DFT results

## Ba5CaGa2O2 (I4/mmm)
SevenNet-l3i5 (machine-learned potential) results
remark: doubtful: the cell and its end members may not have kept one structure
energy of mixing from Ca3GaO and Ba3GaO in the Pm-3m structure: 17.83 meV/atom